DFT results

Compound, Space group, Case, Method, Calculated band gap [eV]
NbCu2CoAl2, "Pmma, #51", -, r2SCAN, 0.00
Si3GeSn2, "P3m1, #156", ε_biax = -3% in the (0001) plane, LAK, 0.00
TiMnCo4Pb2, "P4/nmm, #129", cell parameters taken from TiMnCo4Sn2, PBEsol, 0.00
C6H9N3S2, "P21, #4", at 1.5 GPa, DD-RSH-CAM, 3.93